{"compound": "rhombohedral Ni₃Se₂", "system": "(0001) surface plane, 19.0 Å film", "method": "v2-sregTM", "electron work function [eV]": 5.26}
{"compound": "Nb2V3Mo2", "space_group": "R-3m", "system": "(10-11) surface, 11.2 Å film", "method": "MVS", "electron work function [eV]": 3.72}
{"compound": "WRh₂Co", "system": "(100) thin film, about 8 Å thick ({0001} on the underlying hexagonal axes), with Ir for the outermost Co", "method": "GAM", "remark": "doubtful", "electron work function [eV]": 5.13}
{"compound": "Ca6AgGa5", "space_group": "Cmmm", "system": "(010) surface, 23.0 Å film", "method": "PBEsol", "electron work function [eV]": 3.29}
{"compound": "Cu₅P₂", "space_group": "Ibam, No. 72", "system": "(010) surface plane, 11.1 Å film", "method": "PBEsol", "electron work function [eV]": 4.56}
{"compound": "SrMgIrO₆", "space_group": "P312, No. 149", "system": "(112̄0) surface plane, 5.2 Å film", "method": "PBEsol", "electron work function [eV]": 5.83}
{"compound": "Ba3Al2Sn2", "system": "(100) film, about 11 Å thick, with Cd for the outermost Al", "method": "PBEsol", "electron work function [eV]": 3.18}
{"compound": "Ba2NiGe", "space_group": "R3m", "system": "(11-20) surface, 4.3 Å film", "method": "WC", "electron work function [eV]": 1.64}
{"compound": "Sc₃Pt₂Ga₃", "space_group": "P6̄2m, No. 189", "system": "(101̄0) surface plane, 18.3 Å film", "method": "HSE12", "electron work function [eV]": 3.63}
{"compound": "B2 GdAl", "space_group": "Pm3̄m, No. 221", "system": "(110) surface plane, 5.1 Å film", "method": "rMS-RPBEl", "electron work function [eV]": 2.82}
{"compound": "La₃N₂S", "space_group": "P3̄m1, No. 164", "system": "(112̄0) surface plane, 9.5 Å film", "method": "r2SCAN+SOC", "electron work function [eV]": 2.03}
{"compound": "Sr2IrO3", "system": "(100) film, about 7 Å thick (on the ordered crystal's own axes), with Rh for the outermost Ir", "method": "HSE06", "remark": "doubtful: this k-mesh is coarse for a metal", "electron work function [eV]": 2.05}
{"compound": "BaMg₃", "space_group": "Fm3̄m, No. 225", "system": "(110) surface plane, 22.0 Å film", "method": "TM", "electron work function [eV]": 2.60}
{"compound": "Ta₃NbV", "space_group": "C2/m, No. 12", "system": "(100) surface plane, 6.6 Å film", "method": "r2SCAN+SOC", "electron work function [eV]": 3.73}
{"compound": "NiAsO₄", "space_group": "I4₁md, No. 109", "system": "(110) surface plane, 13.2 Å film", "method": "PBEsol", "electron work function [eV]": 7.04}
{"compound": "Hf2WGa2", "space_group": "P4/mbm", "system": "(100) surface, 3.4 Å film", "method": "LDA", "electron work function [eV]": 3.98}
{"compound": "Y4AlSe2", "space_group": "Cmcm", "system": "(010) surface, 13.2 Å film", "method": "HSE06", "electron work function [eV]": 2.94}
{"compound": "Mn₂Pt₆Ni", "space_group": "Fmmm, No. 69", "system": "(001) surface plane, 17.4 Å film", "method": "PBEsol", "remark": "not the ground state", "electron work function [eV]": 5.25}
{"compound": "BiIn3Te6", "system": "neutral In vacancy (5-fold site) in a sheet, 40-atom cell", "method": "HSE06", "remark": "doubtful: the cells may differ in a second way, such as a distortion that only some of them made, so their differences needn't come from the stated change", "electron work function [eV]": 4.18}
{"compound": "Pr₂O₂S", "space_group": "P3̄m1, No. 164", "system": "(112̄0) surface plane, 3.9 Å film", "method": "PBEsol", "electron work function [eV]": 2.72}
{"compound": "Ta₂Nb", "space_group": "I4/mmm, No. 139", "system": "(100) surface plane, 6.6 Å film", "method": "r2SCAN+SOC", "electron work function [eV]": 3.93}
{"compound": "TiIrAl₂", "system": "(100) thin film, about 8 Å thick", "method": "HSE06", "electron work function [eV]": 4.39}
{"compound": "V₅Mo₂", "space_group": "C2/m, No. 12", "system": "(100) surface plane, 13.4 Å film", "method": "r2SCAN+SOC", "electron work function [eV]": 3.85}
{"compound": "NbNi₂Al₃", "space_group": "P4/mmm, No. 123", "system": "(110) surface plane, 4.0 Å film", "method": "r²SCAN", "electron work function [eV]": 4.44}
{"compound": "Ta3B2", "system": "(101) film, about 9 Å thick", "method": "PBEsol", "electron work function [eV]": 4.02}
{"compound": "Cs₄RbCuSb₂", "space_group": "R3̄m, No. 166", "system": "(101̄0) surface plane, 9.1 Å film", "method": "PBEsol", "electron work function [eV]": 1.58}
{"compound": "TiIrO₄", "space_group": "I4₁md, No. 109", "system": "(110) surface plane, 4.6 Å film", "method": "LDA", "electron work function [eV]": 6.64}
{"compound": "SrMgAg", "space_group": "P4/nmm, No. 129", "system": "(100) surface plane, 6.8 Å film", "method": "HSE06", "electron work function [eV]": 2.95}
{"compound": "TaMo8", "space_group": "I4/mmm", "system": "(100) surface, 9.4 Å film", "method": "HSE06", "electron work function [eV]": 3.83}
{"compound": "SrNiSi2", "system": "(11-20) film, about 10 Å thick (on the ordered crystal's own axes), with Pt for the outermost Ni", "method": "HSE06", "electron work function [eV]": 3.48}
{"compound": "Zr4CoAg", "space_group": "P4/mmm", "system": "(110) surface, 9.0 Å film", "method": "HSE12s", "remark": "doubtful", "electron work function [eV]": 3.78}
{"compound": "YAg₈", "space_group": "I4/mmm, No. 139", "system": "(110) surface plane, 6.2 Å film", "method": "PBEsol", "electron work function [eV]": 4.39}